First-principles data

HSE06 on r²SCAN geometries gives a Ga atom (neighbours O at 1.89, 1.91, 1.93, 1.99 and 2.09 Å; nearest metal Ga at 2.94 Å; 4.52 Å from the defect) at an O vacancy holding one H (charge 0; as H on metal; the missing O was bonded to 3 Ga; nearest metals Ga at 1.8 Å, Ga at 2.1 Å, Ga at 2.1 Å, In at 3.2 Å and Ga at 3.4 Å) in amorphous In-Ga mixed oxide with a molar In-to-Ga ratio of 1:5 (remark: not checked against measurements; a learned potential made the glass; it may ionize in a larger cell; this method's Ga and In couplings were 30 to 70% too small in two measured radicals; the isotropic part lacks core polarization; this form is never the stable one in HSE06) a ⁶⁹Ga isotropic hyperfine coupling constant of 126 MHz, a smallest-magnitude ⁶⁹Ga A-tensor principal value of 123 MHz, a principal ⁶⁹Ga hyperfine coupling constant of intermediate magnitude of 123 MHz and a ⁶⁹Ga hyperfine tensor eigenvalue of greatest magnitude of 133 MHz.
r2SCAN meta-GGA predicts that a Ga atom (neighbours O at 1.80, 1.87 and 1.96 Å; nearest metal Ga at 2.86 Å; 4.01 Å from the defect) with the most spin in its sphere at an O vacancy holding one H (charge 0; as H on metal; the missing O was bonded to 2 In and 2 Ga; nearest metals Ga at 1.7 Å, Ga at 2.3 Å, In at 2.4 Å, In at 2.6 Å and Ga at 3.6 Å) in amorphous In-Ga mixed oxide with a molar In-to-Ga ratio of 1:2 (remark: not checked against measurements; a learned potential made the glass; it may ionize in a larger cell; this method's Ga and In couplings were 30 to 70% too small in two measured radicals; the isotropic part lacks core polarization; this form is never the stable one in HSE06) has a ⁶⁹Ga isotropic hyperfine coupling constant of 3005 MHz, a smallest-magnitude ⁶⁹Ga A-tensor principal value of 2943 MHz, a principal ⁶⁹Ga hyperfine coupling constant of intermediate magnitude of 2946 MHz and a ⁶⁹Ga hyperfine tensor eigenvalue of greatest magnitude of 3127 MHz.
LAK on r²SCAN geometries gives a Ga atom (neighbours O at 1.83, 1.84 and 1.87 Å; nearest metal Ga at 2.71 Å; 1.72 Å from the defect) with the most spin in its sphere at an O vacancy (charge +1; the missing O was bonded to 2 Ga and 1 Zn; nearest metals Ga at 1.7 Å, Ga at 1.7 Å, Zn at 2.1 Å, Zn at 3.6 Å and Zn at 3.8 Å) in amorphous Ga-Zn oxide (Ga:Zn = 2:1) (remark: not checked against measurements; a learned potential made the glass; the isotropic part lacks core polarization; this form is never the stable one in HSE06) a ⁶⁹Ga isotropic hyperfine coupling constant of 1221 MHz, a smallest-magnitude ⁶⁹Ga A-tensor principal value of 1158 MHz, a principal ⁶⁹Ga hyperfine coupling constant of intermediate magnitude of 1161 MHz and a ⁶⁹Ga hyperfine tensor eigenvalue of greatest magnitude of 1344 MHz.